DFT results

formula  space group  functional  result
YFe2GeSi  I4mm  r²SCAN  colour CIELAB (L*) 74; colour CIELAB (a*) 2; colour CIELAB (b*) 7; colour CIELAB (C*) 8
CsCrMoF6 (cesium chromium molybdenum fluoride)  C2/c  r²SCAN+U shifted to the HSE06 gap  refractive index at 589 nm (at 10° from c) 1.45; refractive index at 589 nm (at 12° from a) 1.47; refractive index at 589 nm (along b) 1.47
Rb3Pm2TmSe6 (rubidium promethium thulium selenide)  C2/m  r²SCAN+rVV10  electron mass (along b) 0.47 m_e; electron mass (along a) 0.47 m_e; electron mass (normal to the ab plane) 0.70 m_e
FeCoGa2  P4/mmm  r²SCAN  field gradient Vzz (Ga) -2.71 ×10²¹ V/m²; field gradient's asymmetry (Ga) 0.00; quadrupole coupling size (Ga) 11.2 MHz; highest NQR line (Ga) 5.60 MHz